Computed values

an O vacancy with added H near the interface of amorphous HfO2 on amorphous Al2O3 (1.9 Å into the amorphous HfO2 from interface 1) was studied in DFT (r2SCAN) (remark: one site in one model; the defect moves or rebonds away from this site; a lower structure may be missing; not checked against measurements), where its E_bind (> 0 if bound) relative to interstitial H 5.8 Å into amorphous HfO2, EF at mid-gap (a-HfO2) equals -1.34 eV.